Calculated properties

## amorphous In-Ga oxide (In:Ga = 1:5), Ga atom (with a share of the trapped electrons; neighbours O at 1.85, 1.86 and 1.90 Å; nearest metal In at 2.60 Å; 3.16 Å from the defect) at interstitial H (charge -1; as a hydroxyl; nearest metals Ga at 2.6 Å, In at 2.7 Å, Ga at 2.8 Å, Ga at 2.9 Å and Ga at 3.2 Å)
HSE06 ΔSCF on r2SCAN geometries results
remark: not checked against measurements; a learned potential made the glass; metals trap two of the electrons, and in HSE06 such forms are almost never as stable as charge +1; includes a lasting rearrangement of the glass; without the cell's charged background, about 0.2 eV higher per unit of positive charge
core-electron binding energy shift ΔCEBE of Ga 2p from the Ga mean in the defect-free film: -0.90 eV

## hydroxylated h-La2O3(0001) with 10.0 OH nm⁻², surface O atom (bonded to 5 La; 3.3 Å below the adsorbate-free surface's top heavy atom) beside the adsorbed product of the step O-Zr(NEtMe)3* + H2O → O-Zr(NEtMe)2(OH)* + HNEtMe (earlier: Zr(NEtMe)4 binds at O-H and loses NEtMe as HNEtMe), surface coverage 0.83 nm⁻²
r2SCAN ΔSCF on r2SCAN+rVV10 geometries results
remark: its lab check passed, but had no case like this; one of several forms of this termination; the surface is metastable, as it has a lower form; the product may have lower forms; a little less sure, as it converged slowly
binding energy Eb of the oxygen 1s level with respect to the vacuum level of the surface without adsorbates (calibrated to one measured line): 531.66 eV

## fluorinated α-Al2O3(0001) with 15.3 F/nm², ligand transfer F* + TaCl5 → Cl* + TaFCl4, which hands Cl to a top Al atom (originally bonded to 3 O and 3 F), surface area of 1.37 nm² per cell
r2SCAN+rVV10 results
remark: not checked against measurements; a surface atom is also pulled from its site
reaction energy with products still adsorbed, relative to the separated reactants: 1.78 eV

## In1 Sb1 (space group No. 216), interstitial Li at the intrinsic stacking fault on (111), charge state +1
PBEsol on rescaled r2SCAN geometries (VASP) results
remark: not checked against measurements; uncertain by about 0.005 eV from the potential step across the fault
minimum segregation energy over sites in the planar fault, for the side of the polar fault on which the defect has the lower energy, negative if bound to the fault: 0.057 eV
minimum segregation energy over sites near the planar fault, for the side of the polar fault on which the defect has the lower energy, negative if bound to the fault: -0.006 eV

## CuAu-I ordered InGaAs2 (space group P-4m2), Be on Ga's site next to Te on As's site, In and Ga in alternate (001) planes (the real alloy is mostly random), charge 0, atom: Be with 3 As at 2.27 to 2.29 Å and 1 Te at 2.56 Å, part of the defect
r²SCAN results
net Bader charge on Be in the ground state: 1.54 e

## amorphous In-Ga-Zn oxide (In:Ga:Zn = 5:1:6), Zn atom (bonded to 4 O at 1.91 to 2.12 Å), defect-free, quenched sample 7
HSE06 on r2SCAN geometries results
remark: such values missed their lab check; a learned potential made the glass
C_Q(⁶⁷Zn): 42.6 MHz

## hydroxylated α-quartz SiO2(0001) surface with a geminal silanol density of 9.7 OH/nm², etch step (*O)SiF3 + HF(g) + HF(g) → *OH + HF(g) + SiF4(g) (HF breaking the last Si-O back bond, with a second HF as the proton's relay; once the site has reacted with 1 HF), surface area of 1.44 nm² per cell
r2SCAN+rVV10 results
remark: other bonds change too
zero-point energy correction to the reaction energy, from separated reactants to separated products: 0.08 eV

## the reaction CCCHC(O)CO* → CCCHC(C)O* + O* on Rh(100)
r2SCAN+rVV10//rev-vdW-DF2 results
remark: the same calculation in rev-vdW-DF2 missed its lab check
transition-state energy relative to the adsorbed reactant: 1.17 eV

## In-Ga-Zn oxide (amorphous, 3:1:1 metal atomic ratio), Ga atom (bonded to 4 O; 2.89 Å from the defect) at an O vacancy with one H 2.9 Å away (charge -1; as H on metal; the missing O was bonded to 2 In, 1 Ga and 1 Zn; the metals nearest to the vacant site are In at 1.4 Å, Ga at 1.7 Å, In at 2.5 Å, Zn at 2.5 Å and In at 3.6 Å)
LAK on r2SCAN geometries results
remark: such values missed their lab check; a learned potential made the glass; metals trap two of the electrons, and in HSE06 such forms are almost never as stable as charge +1
⁷¹Ga QCC (C_Q): -20.0 MHz

## N substituting for O near the interface of Al2O3 on GaN(0001), 2.7 Å into the amorphous Al2O3 from interface 1, the Ga face, (0001), of GaN against Al2O3, at a site bonded to 3 Al, Fermi level at the VBM of GaN, against N2 molecules and O2 molecules
HSE results
remark: one site in one model; includes a wider rearrangement of the stack; not converged with the cell's size; not checked against measurements
E_f (q = +1): 4.65 eV

## O vacancy in the vicinity of the a-SiO2/a-Y2O3 interface, 4.3 Å deep in the a-SiO2 layer measured from interface 1, bonded to 2 Si
HSE results
remark: one site in one model; a metastable level; not converged with the cell's size; this method missed its lab check
(+2/+1) charge transition level above the VBM of amorphous Y2O3: 2.70 eV
thermodynamic transition level (+2/+1), energy below the conduction band minimum of amorphous Y2O3: 2.45 eV
(+2/+1) charge transition level above the VBM of amorphous SiO2: 4.13 eV
thermodynamic transition level (+2/+1), energy below the conduction band minimum of amorphous SiO2: 3.35 eV

## BaTiO3 (perovskite) with 2 K_Ba and 1 O-site vacancy per 8 f.u., stress-free monoclinic Cm phase, most stable ordering found, pseudocubic frame with a ≤ b ≤ c
r2SCAN+rVV10 results
remark: not checked against measurements; includes local shifts around the defects
average polar shift of Ti in the a direction: 0.096 Å
mean Ti polar displacement ⟨ub⟩: 0.096 Å
mean Ti polar displacement ⟨uc⟩: 0.114 Å